First-principles data

| compound | symmetry | system | functional | remark | substitution energy E_sub [eV] |
|---|---|---|---|---|---|
| Mo₃WS₈ | Pmm2 | As dopant on a S site (As_S) (site 3 of 4), on 1 of 16 sublattice sites | PET-OMAD-S+D3(BJ) (machine-learned potential) | - | 1.74 |
| SnPb₂Se₃ | P3̄m1 | In dopant on a Sn site (In_Sn), on 1 of 4 sublattice sites | r2SCAN meta-GGA | doubtful: it includes the strain energy of another functional's geometry | 0.02 |